DFT results

We ran r²SCAN on the (101) surface of Li₂Sr₃Al₂ON₄ in P2₁/c and found that its surface energy per unit area is 0.72 J/m^2.
We ran r2SCAN+rVV10 on GeSiS3 in P21/c and found that its G-modulus is 14 GPa and its Young's modulus is 34 GPa.
When the lanthanum cobalt carbide LaCoC₂ in Amm2 is calculated with r²SCAN, the E_form is -0.28 eV atom⁻¹.
When the copper platinum oxide CuPt₂O₃ in Cccm is calculated with r²SCAN, the bulk modulus K is 191 GPa.
When Sm4Ru7Ge6 in Im-3m is calculated with r²SCAN, the G-modulus is 80 GPa and the Young's modulus is 202 GPa.
We ran r2SCAN+rVV10 on thortveitite-type Mg2As2O7 in C2/m and found that its net magnetization is 0.00 Bohr magnetons per atom.
When the strontium lanthanum vanadium oxide Sr₂LaV₂O₇ in Cmcm is calculated with r²SCAN, the E_form is -3.16 eV atom⁻¹.
We ran r²SCAN on the strontium ruthenium oxide SrRuO₃ in C2/m and found that its calculated E_g is 0.00 eV. Measurements on SrRuO3 (phase not stated) find a band gap of 0 eV (metallic, no gap).
We ran r²SCAN on the dysprosium oxide Dy₂O₃ in R3̄m and found that its ⟨γ⟩_Wulff is 0.60 J/m^2, its fraction of the Wulff shape covered by the predominant {hkl} family is 62 %, its flatness of the minimum-surface-energy crystal shape is 3.11, its elongation of the crystal's equilibrium form is 1, its sphericity of the Wulff shape is 0.73 and its formation energy ΔE_f for a 5 nm crystallite is -3.625 eV atom⁻¹.
When Ca₃C₃Se in P6̄m2 is calculated with r²SCAN, the crystal density is 2.94 g/cm3, the energy relative to the most stable decomposition products is 95 meV per atom and the cohesive energy per atom is 5.29 eV atom⁻¹.
We ran r²SCAN on the zirconium beryllium lead silicide Zr₃Be₂Pb₂Si₂ in P3̄m1 and found that its ⟨γ⟩_Wulff is 1.02 J/m^2, its fraction of the Wulff shape covered by the predominant {hkl} family is 53 %, its flatness of the minimum-surface-energy crystal shape is 2.33, its elongation of the crystal's equilibrium form is 1, its sphericity of the Wulff shape is 0.81 and its formation energy ΔE_f for a 5 nm crystallite is -0.357 eV atom⁻¹.
We ran HSE06 on La₃Bi₉O₁₆(NO₃)₄ in Pmm2 and found that its calculated band gap with SOC is 2.66 eV, its crystal density is 7.13 g/cm3 and its energy relative to the most stable decomposition products is -21 meV per atom.